Computed values

With ωB97X-D3(BJ), we obtain for the gas-phase ligand exchange SiHCl3 + Al(N(CH3)2)3 → SiCl3N(CH3)2 + AlH(N(CH3)2)2 a transition-state entropy at 298 K and 1 bar (relative to the separated reactants, singlet path) of -182.7 J/(mol K) and a zero-point contribution to the transition-state enthalpy (relative to the separated reactants, singlet path) of 5.7 kJ/mol.
Calculations on Ru(EtCp)(dmpd) adsorbed on Ru(10-15) (dmpd: 2,4-dimethylpentadienyl) with detailed balance with unit sticking on r2SCAN+rVV10//rev-vdW-DF2 (remark: the same calculation in rev-vdW-DF2 missed its lab check on binding energies) yield a log10 of the desorption rate constant in s⁻¹ (200 °C) of -32.5, a log10 of the desorption rate constant in s⁻¹ (300 °C) of -23.8 and a log10 of the desorption rate constant in s⁻¹ (400 °C) of -17.7.
With PBEsol ΔSCF on r2SCAN+rVV10 geometries, we obtain for a C atom (in C2H5; bonded to 2 H and C, and to 2 Ru of the surface) of reacted ZnEt2 (split into C2H5Zn (on Ru) and C2H5 (on Ru)) on bare (110) face of RuAl (coverage 1.00 per nm²) (remark: not checked against measurements; other products may be lower) a core-level C 1s binding-energy shift (relative to C bonded to 2 H, C and Zn in gaseous ZnEt2, after adding the adsorbate-free surface's work function) of -0.01 eV.
With r2SCAN+rVV10//rev-vdW-DF2, we obtain for a (101̄0)-oriented surface of niobium disilicide (P6₄22, hexagonal) (outer planes as cut: Nb2/Si/Si2/Nb at depths of 0.0/0.8/1.4/2.1 Å) (remark: not checked against measurements) a surface energy (at mid-range chemical potentials) of 3.37 J/m2.
Calculations on an H on metal at an O vacancy holding one H (charge -1; with two electrons trapped on metals) in low-density non-crystalline InGaZnO₄ (mass density 5.24 g/cm³) with r2SCAN meta-GGA (remark: such values missed their lab check, which had only other elements; a learned potential made the glass; some sites may ionize in a larger cell; some sites include a lasting rearrangement of the glass; most sites are probably less stable than at charge +1) yield a size of the quadrupole coupling C_Q of ²H (mean over 24 sites) of 0.069 MHz, a size of the quadrupole coupling C_Q of ²H (lowest of 24 sites) of 0.040 MHz, a size of the quadrupole coupling C_Q of ²H (highest of 24 sites) of 0.094 MHz, a scatter (1σ) of the size of the quadrupole coupling C_Q of ²H (over 24 sites) of 0.015 MHz, a size of the quadrupole coupling C_Q of ²H (mean over the 4 sites where it's bonded to 1 Ga) of 0.077 MHz and a size of the quadrupole coupling C_Q of ²H (mean over the 9 sites where it's bonded to 1 Ga and 1 Zn) of 0.071 MHz.
Calculations on an N atom (in C10H24N3W; bonded to C and W; one of 2 alike) of the adsorbed product of the step O-H* + W(NtBu)2(NMe2)2 → O-W(NtBu)2(NMe2)* + HNMe2 on α-cristobalite SiO2(101) with 4.9 single silanols per nm² (coverage 0.61 per nm²) with r2SCAN+rVV10 (remark: the product may have lower forms) yield a bond length N-C of 1.44 Å, a bond length N-W of 1.75 Å and a height above the adsorbate-free surface's top heavy atom of 2.2 Å.
Calculations on a Hf atom (in C7H12HfNO; bonded to O, N and 5 C, and to 2 O of the surface) of the adsorbed product of the step O-Hf(C5H5)(NMe2)2* + H2O → O-Hf(C5H5)(NMe2)(OH)* + HNMe2 (earlier: HfCp(NMe2)3 binds at O-H and loses NMe2 as HNMe2) on hydroxylated monoclinic ZrO2(-111), with 4.5 bridging OH per nm² (coverage 0.75 per nm²) with PBEsol ΔSCF on r2SCAN+rVV10 geometries (remark: not checked against measurements; the product may have lower forms; less sure for a transition metal in a compound) yield a core-level Hf 4f7/2 binding-energy shift (relative to Hf bonded to 3 N and 5 C in gaseous HfCp(NMe2)3) of 0.35 eV.
With r2SCAN+rVV10, we obtain for the reaction Si-O + H2O → Si-OH + H-O of one molecule with one Si-O bond in amorphous phase of HfSiO₄ (at one 1.62 Å bond picked as typical, with the attacked Si bonded to 4 O, and the leaving O to 2 Si at an angle of 140° to the bond, with the molecule beside it, before it reacts) (remark: a learned potential made the glass; other bonds change too) a distance from the attacked Si to the leaving O of 1.61 Å, a distance from the attacked Si to the molecule's O of 4.65 Å, a distance from the molecule's O to the transferred H of 0.98 Å and a distance from the leaving O to the transferred H of 4.52 Å.
Calculations on an O atom (bonded to 1 Al at 2.00 Å, 2 W at 2.12 to 2.33 Å and 1 Hf at 2.28 Å; bonded to the added Al; 1.8 Å into the monoclinic HfO2(010) from the electrode's outer plane) at Al on Hf's site (3.0 Å into the monoclinic HfO2(010) from the electrode's outer plane) in a stack of monoclinic HfO2(010) between W(110) electrodes with 5.6 more O per nm² with r2SCAN ΔSCF (remark: atoms' shifts narrowly missed their lab check; one small model of the interface; the oxide's binding energies are probably too high) yield a core-level O 1s binding energy (from the Fermi level, calibrated to one measured line) of 530.53 eV.
Calculations on the reaction [CH3S]* + MoCl5 → Cl* + [CH3S]MoCl4 at a full inhibitor layer of methanethiol (bound by MeSH + OH* → CH3S* + H2O; 4.5 per nm²), less one molecule per cell, on amorphous Al2O3 with 7.2 OH per nm² (1.11 nm² cell) with r2SCAN+rVV10 (remark: an unconfirmed saddle; one patch of a glass that a learned potential made; the slab has a lower form) yield a reacting Mo-S distance at the transition state of 2.38 Å, a reacting Cl-Al distance at the transition state of 2.79 Å, a reacting Mo-Cl distance at the transition state of 2.53 Å and a reacting S-Al distance at the transition state of 2.61 Å.
With PBEsol on rescaled r2SCAN geometries, we obtain for the bound O–vacancy pair, with the vacancy on the C site, in Ti₂AlC (P6₃/mmc, hexagonal) (O next to 6 Ti, including the vacancy's formation, O taken from H2O with release of H2, removed C referred to the pure element) (remark: not checked against measurements) a solution energy (without zero-point energy) of -1.13 eV and a solution energy (with zero-point energy from r2SCAN) of -1.35 eV.
Calculations on an O atom (neighbours Zn at 1.93 Å (which has 4 O), In at 2.08 Å (5 O), In at 2.19 Å (6 O)) in amorphous In-Ga-Zn-O (In:Ga:Zn = 5:1:6) (defect-free, quenched sample 3, 1 eV broadening, energy scale calibrated to ZnO's measured peak) with r2SCAN with a full core hole (remark: such values missed their lab check; a learned potential made the glass) yield an onset of the O K-edge absorption (where the cross-section reaches 0.25 Mb) of 530.69 eV, a centroid of the O K-edge absorption (over 528 to 548 eV) of 538.37 eV, a peak energy of the O K-edge absorption (1st of 4 peaks) of 532.0 eV, a peak energy of the O K-edge absorption (2nd of 4 peaks) of 533.9 eV, a peak energy of the O K-edge absorption (3rd of 4 peaks) of 537.2 eV and a peak energy of the O K-edge absorption (4th of 4 peaks) of 547.1 eV.
Calculations on Si(110), with one H on each top Si atom, after replacing 7.2 H per nm² by F (1.25 nm² cell) with r2SCAN+rVV10 (remark: this method missed its lab check on level shifts) yield a highest occupied level of the slab's upper half (relative to vacuum) of -6.04 eV and a lowest unoccupied level of the slab's upper half (relative to vacuum) of -4.86 eV.
Calculations on the gas-phase dissociation IrCp(CO)(PMe3) → Ir(CO)(PMe3) + Cp with PBE0-D3(BJ)//ωB97X-D3(BJ) (remark: not checked against measurements) yield a bond dissociation energy at 0 K of 3.98 eV.
With ωB97M-V//ωB97X-D3(BJ), we obtain for the gas-phase formation of RhH(CH₂CHCH₂)₂ and Si(CH₂CHCH₂)(CH₃)₃ from Rh(CH₂CHCH₂)₃ and SiH(CH₃)₃ via ligand exchange (remark: not checked against measurements) an activation enthalpy at 298 K (from separated reactants, singlet path) of 121.7 kJ/mol.
Calculations on BHF₂ adsorbed on the Mo (110) facet with rev-vdW-DF2 (remark: this method missed its lab check) yield an adsorption energy (negative if bound) of -1.16 eV and a formation energy (against HF(g), BH3(g) and H2(g)) of -4.12 eV.
With RPBE-D3//r2SCAN+rVV10, we obtain for AlCl₃ on bare beta-Si₃N₄(0001) (coverage 0.67 per nm², reacted: split into Al (on N) and 3 × Cl (on Si), 3 Al-Cl bonds opened) (remark: not checked against measurements; counts from the monomer, though the vapour can be largely dimers; the surface is metastable, as it has a lower form; other products may be lower) a reactive adsorption energy from the gas (negative if exothermic) of -4.99 eV.
With rev-vdW-DF2, we obtain for the reaction Ir(CH2CHCH2)3* + O* → Ir(CH2CHCH2)2* + CH2CH(CH2)O* on Ir(211) (remark: this method puts whole depositions too far uphill) a reaction energy (each species adsorbed separately) of 0.02 eV.
With DFT-LDA, we obtain for the SeWS/SWSe bilayer of Janus WSSe in the AbA BcB configuration (sites lettered from the bottom, anions in capitals, in an applied vertical field D/ε0, positive upward, atoms held fixed) (remark: not checked against measurements) an out-of-plane electronic polarizability per area over ε0 (slope of the potential step against the field) of 10.80 Å.
With r2SCAN meta-GGA, we obtain for a Hf atom (bonded to 7 O at 2.02 to 2.33 Å; 5.2 Å into the monoclinic HfO2(001) from the electrode's outer plane) in a stack of m-HfO₂(001) between two Ti₃AlC(001) contacts (remark: one small model of the interface; the stack's own moments are left out) a Bader charge of Hf (ground state) of 2.72 e.
Calculations on chd adsorbed on Mo/N-terminated β-Mo2N(001) (chd: 1,3-cyclohexadiene) with rev-vdW-DF2 yield a shortest bond from adsorbate C to surface Mo of 2.23 Å, a shortest bond from adsorbate H to surface Mo of 2.07 Å, a longest C-H bond length within the adsorbate of 1.15 Å and a longest C-C bond length within the adsorbate of 1.54 Å.
Calculations on a Cᵢ center in Al₃Li (Pm3̄m, cubic) with PBEsol + defect scattering theory (remark: not checked against measurements) yield a residual resistivity in the dilute limit of 10.0 μΩ cm per at.%.
With r2SCAN+rVV10//rev-vdW-DF2, we obtain for Ru4Si3 (Pnma) a formation energy of -0.56 eV/atom.
Calculations on gaseous SiH2F2⁺ (doublet, cation of: difluorosilane) with ωB97X-D3(BJ) yield a zero-point energy of 0.473 eV, a lowest harmonic wavenumber of 277 cm-1 and a highest harmonic wavenumber of 2308 cm-1.
Calculations on a free-standing (112) film of 8 cation layers cut from tetragonal (P42/nmc) Hf0.5Zr0.5O2 (indexed on a 3.6 × 3.6 × 5.2 Å cell, Hf and Zr in alternate planes, with 1 H2O taken up on each face per 37 Å² cell) with r2SCAN+rVV10 (remark: not checked against measurements; it may have no barrier to the lower form; sensitive to the arrangement of H; only metastable) yield a mean cation Bader charge in cation layer 7 (counted from the face with the higher vacuum level) of 2.65 e and a mean cation Bader charge in cation layer 8 (counted from the face with the higher vacuum level) of 2.64 e.
Calculations on an O vacancy in amorphous Ga2O3 (mean over sites) with r2SCAN + transition-state theory (remark: a learned potential made the glass; not checked against measurements) yield a log10 of the lowest-barrier hop's rate per second (charge +2, the vacancy moves, at 100 °C) of 5.2, a log10 of the lowest-barrier hop's rate per second (charge +2, the vacancy moves, at 250 °C) of 7.4 and a log10 of the lowest-barrier hop's rate per second (charge +2, the vacancy moves, at 400 °C) of 8.7.
Calculations on single Al atom on freestanding 1H-NbS₂ monolayer with an S divacancy formed by removing the top and bottom S atoms of one column with rev-vdW-DF2 (remark: the same calculation in r2SCAN+rVV10 missed its lab check) yield a binding energy (at its deepest site, against the free atom, positive if bound) of 3.89 eV, an energy relative to the free atom (at the transition state for passing through) of -2.21 eV, an energy relative to bulk Al (at its deepest site) of -0.55 eV, an energy relative to bulk Al (at the transition state for passing through) of 1.13 eV, an energy relative to an adatom on the pristine sheet (at its deepest site) of -0.07 eV and an energy relative to an adatom on the pristine sheet (at the transition state for passing through) of 1.61 eV.
Calculations on gaseous HfCl2I⁺ (cation of: dichloroiodohafnium) with ωB97M-V//ωB97X-D3(BJ) yield a ground-state spin multiplicity of 1.
Calculations on lone gold adatom on suspended monolayer graphene with a carbon monovacancy (where it lands) with r2SCAN+rVV10 (remark: this method missed its lab check) yield a distance from the sheet's mid-plane of 1.54 Å.
Calculations on gaseous RhOCl2 (name: dichlorooxorhodium) with ωB97M-V//ωB97X-D3(BJ) (remark: a ground state's spin is unsure) yield a change in the cation's energy on relaxing from the neutral's geometry of -0.09 eV.
Calculations on fluorine incorporated in place of oxygen in an amorphous oxide of In, Ga and Zn in the atomic ratio 1:3:6 (at an O site originally bonded to Ga at 1.87 Å, Ga at 1.92 Å, Zn at 2.02 Å, In at 2.42 Å) with HSE06 hybrid DFT (remark: a learned potential made the glass; not checked against measurements; one site in one model; may include the glass's own relaxation; the ion has left its site, so it's more like an interstitial near a neutral vacancy) yield a transition level below conduction band (+1/-1) of -0.42 eV.
With one-shot HSE06 on r2SCAN+rVV10 orbitals and geometries, we obtain for a free-standing HfO₂ slab (parent phase: polar orthorhombic Pca21, orientation: (101), cation layers: 8) (polar axis c, with 3 H2O taken up on each face and 1 × (H⁺ taken off on the positive face and H⁺ added on the negative face) per 36 Å² cell) (remark: not checked against measurements; some molecules are loosely bound and turn easily; sensitive to the arrangement of H; the k-mesh can miss a band edge) an ionisation energy (polarization's positive face) of 7.59 eV, an ionisation energy (polarization's negative face) of 6.59 eV, an electron affinity (polarization's positive face) of 1.90 eV, an electron affinity (polarization's negative face) of 0.90 eV and a calculated band gap (counting any surface states) of 5.69 eV.